DFT results

Compound & Space group & System & Theory & Remark & Result \\
\hline
F6GaInMn(11-20) slab & P312 & 10.9 Å thick layer & HSE & - & net magnetic moment 0.56 μB/atom \\
AlS4Ta & P2/m & - & rev-vdW-DF2 & - & density of states within about 0.4 eV of the Fermi level 0.155 states/eV per atom \\
Ba2Cu3O5(100) slab & Cmmm & 5.9 Å thick layer & r²SCAN & - & mean distance to the nearest neighbour 2.023 Å; distance between the film's outermost nuclei 4.219 Å; shortest distance between two atoms 1.832 Å \\
Al2Ru(010) slab & Fddd & 12.0 Å thick layer & r²SCAN+rVV10 & doubtful: it includes the strain energy of another functional's geometry & surface energy 2.83 J/m2 \\